Computed values

Formula; Space group; System; Functional; Remark; Result
C5H5NO3S; P21/c; at 6 gigapascals; PBEsol+D3; doubtful; hole effective mass mh* harmonically averaged over directions 6.364 m₀
TeI4; I41/amd; -; r²SCAN+D3(BJ); -; hole effective mass mh* harmonically averaged over directions 1.484 m₀
NaLiH2S2; Pm; -; r²SCAN; doubtful; hole effective mass mh* harmonically averaged over directions 1.067 m₀
CdMgGe2As4; P1; -; GGA-PBEsol; doubtful: the gap is so narrow that the bands may be inverted; hole effective mass mh* harmonically averaged over directions 0.051 m₀
Al2PAs; Pmn21; under uniaxial strain of +1.2% in the [010] direction; PBEsol+D3(BJ); -; hole effective mass mh* harmonically averaged over directions 0.363 m₀
PdSrP6; C2/m; -; sX-LDA; doubtful; hole effective mass mh* harmonically averaged over directions 0.280 m₀
PbCd3SeTe3; Pmm2; +1% biaxial strain in the (001) plane, other dimensions held; GGA-PBEsol; doubtful; hole effective mass mh* harmonically averaged over directions 0.830 m₀
CdAgCsS2; P2/c; -; GGA-PBEsol; doubtful: it relaxed to a cell whose proportions differ from the given one's by over 8%; hole effective mass mh* harmonically averaged over directions 0.901 m₀
SrO; Pm-3m; at 20 GPa; GGA-PBEsol; -; hole effective mass mh* harmonically averaged over directions 0.730 m₀
RbAg2AuS2; C2/c; -; GGA-PBEsol; -; "hole effective mass mh* harmonically averaged over directions 0.479 m₀; energy measured from that of the C2/m ordering with an unlike-pair fraction of 67% 0.328 meV per atom"
HfBi2SnO6; R3; -; mBJ; -; hole effective mass mh* harmonically averaged over directions 0.917 m₀
C6H18BGaO; P21/c; -; TM; doubtful; hole effective mass mh* harmonically averaged over directions 4.543 m₀